Calculated properties

At the r²SCAN level, orthorhombic NaSiB6 (space group Cmce) shows a net moment of 0.00 μB per atom. At the r²SCAN level, hexagonal BaBeGe (space group P63/mmc) shows a net moment of 0.00 μB per atom. According to r²SCAN, monoclinic MnCrSe2 (space group C2/m) has a net moment of 0.00 μB per atom. According to r²SCAN, monoclinic ordered Zr0.75Ti0.25Ta4N6 (space group C2/m) has a net moment of 0.00 μB per atom. At the r²SCAN+rVV10 level, elpasolite Cs2NaBiCl6 shows a net moment of 0.00 μB per atom. At the r²SCAN level, LiVFe2Si2 (space group P-3m1) shows a net moment of 0.00 μB per atom. At the r²SCAN level, tetragonal ordered Be2PdSe2.5S0.5 (space group P-4m2) shows a net moment of 0.00 μB per atom. According to r²SCAN+D4, orthorhombic HgV2O6 (space group Pbca) has a net moment of 0.00 μB per atom.